amorphous SiO2 with 4.1 OH per nm², reaction O-[C3H9Si]* + WCl5 → O-WCl4* + [C3H9Si]Cl at a full inhibitor layer of (dimethylamino)trimethylsilane (bound by SiMe3(NMe2) + H* → SiC3H9* + C2H7N; 2.8 per nm²), 1.45 nm² cell, gas at 10 Pa by transition-state theory on rev-vdW-DF2//r²SCAN+rVV10 (remark: not checked against measurements; one patch of a glass that a learned potential made; the slab has a lower form; with estimated vibrations) -> log10 of the site-normalized net reaction rate in s⁻¹ at 250 °C, with competing channels neglected -15.2, log10 of the site-normalized net reaction rate in s⁻¹ at 400 °C, with competing channels neglected -11.9, log10 of the site-normalized net reaction rate in s⁻¹ at 550 °C, with competing channels neglected -9.7